Simulation summary

r2SCAN run on Sr5TaSb3O15 [P3m1] finished: theoretical bandgap = 1.86 eV
HSE06 run on Pd8AuZn2 [C2/m], (001) surface plane, film thickness 17.8 Å finished: theoretical bandgap = 0.00 eV